DFT results

Zr2PTe2 [R-3m]
functional: r2SCAN+rVV10, for the best-conducting or the mean polarisation
remark: above a zero of ε1 at 1.35 eV that is too damped to count
lowest plasmon excitation energy (polarization-averaged or polarized along the best-conducting direction): 18.03 eV

Ti2WMo3Re4 [R-3m]
functional: r2SCAN, for the best-conducting or the mean polarisation
lowest plasmon excitation energy (polarization-averaged or polarized along the best-conducting direction): 12.68 eV

HfN6 [P63/m]
functional: r2SCAN, for the best-conducting or the mean polarisation
remark: above a zero of ε1 at 0.53 eV that is too damped to count
lowest plasmon excitation energy (polarization-averaged or polarized along the best-conducting direction): 4.16 eV

ScY2Si2 [P4/mbm]
functional: r2SCAN, for the best-conducting or the mean polarisation
remark: above a zero of ε1 at 0.55 eV that is too damped to count
lowest plasmon excitation energy (polarization-averaged or polarized along the best-conducting direction): 14.83 eV